Compound & System & Method & Remark & Result \\
\hline
gaseous AsH(NEt2) & name: (diethylamido)hydridoarsenic & ωB97M-V//ωB97X-D3(BJ) & not checked against measurements & adiabatic ionisation potential (AIP) 6.58 eV \\
gaseous Al(nPr)Cl & name: chloro(propyl)aluminium & ωB97M-V//ωB97X-D3(BJ) & - & adiabatic ionisation potential (AIP) 6.43 eV \\
gaseous AsEt & name: ethylarsenic & ωB97M-V//ωB97X-D3(BJ) & - & adiabatic ionisation potential (AIP) 8.33 eV \\
gaseous Hf(OMe)4(NHMe2) & name: (dimethylamine)tetramethoxohafnium & B2GP-PLYP-D3(BJ)//ωB97X-D3(BJ) & not checked against measurements; DFT may falsely share the charge between the ion's pieces & AIE (cation is a loosely bound fragment complex) 7.81 eV \\
gaseous c-C3F6O & name: hexafluoropropylene oxide & PBE0-D3(BJ)//ωB97X-D3(BJ) & not checked against measurements & adiabatic ionisation potential (AIP) for forming the rearranged cation 10.58 eV; AEA (anion rearranges) 1.78 eV; vertical detachment energy (VDE) of the structurally rearranged anion 4.84 eV \\
gaseous Mo(cod) & name: (1,5-cyclooctadiene)molybdenum & ωB97M-V//ωB97X-D3(BJ) & not checked against measurements; a ground state's spin is unsure & adiabatic ionisation potential (AIP) 6.06 eV \\
gaseous AsHMe2 & name: dimethylarsine & r²SCAN-D4//ωB97X-D3(BJ) & - & adiabatic ionisation potential (AIP) 8.32 eV \\
gaseous CH3C(CH2)CO2 & - & ωB97M-V//ωB97X-D3(BJ) & not checked against measurements & AIE (cation is a loosely bound fragment complex) 9.01 eV \\
gaseous AgBr & name: silver monobromide & CCSD(T)//ωB97X-D3(BJ) & not checked against measurements; includes a large, rough spin-orbit shift & adiabatic ionisation potential (AIP) 9.33 eV \\
gaseous AsFBr2 & name: dibromofluoroarsine & B2GP-PLYP-D3(BJ)//ωB97X-D3(BJ) & not checked against measurements & adiabatic ionisation potential (AIP) 10.25 eV; vertical electron affinity EA_v 0.28 eV; adiabatic EA 1.83 eV; vertical detachment energy of the anion 3.73 eV \\
gaseous BEt2 & name: diethylboron & PBE0-D3(BJ)//ωB97X-D3(BJ) & - & adiabatic ionisation potential (AIP) 5.92 eV \\
gaseous GeHF & name: fluorogermylene & ωB97M-V//ωB97X-D3(BJ) & not checked against measurements & adiabatic ionisation potential (AIP) 9.74 eV; vertical electron affinity EA_v 0.77 eV; adiabatic EA 0.89 eV; vertical detachment energy of the anion 0.96 eV \\
gaseous RhMe2 & name: dimethylrhodium & PBE0-D3(BJ)//ωB97X-D3(BJ) & not checked against measurements; a ground state's spin is unsure & adiabatic ionisation potential (AIP) 7.90 eV \\
gaseous SiMe(SiMe3) & name: methyl(trimethylsilyl)silicon & ωB97M-V//ωB97X-D3(BJ) & not checked against measurements & adiabatic ionisation potential (AIP) 6.97 eV \\
gaseous TiF2Cl2 & name: dichlorodifluorotitanium & B2GP-PLYP-D3(BJ)//ωB97X-D3(BJ) & not checked against measurements & adiabatic ionisation potential (AIP) 11.61 eV; vertical electron affinity EA_v 1.64 eV; adiabatic EA 2.39 eV; vertical detachment energy of the anion 2.99 eV \\
gaseous BH2(tBu) & name: (tert-butyl)borane & r²SCAN-D4//ωB97X-D3(BJ) & not checked against measurements & adiabatic ionisation potential (AIP) for forming the rearranged cation 8.76 eV \\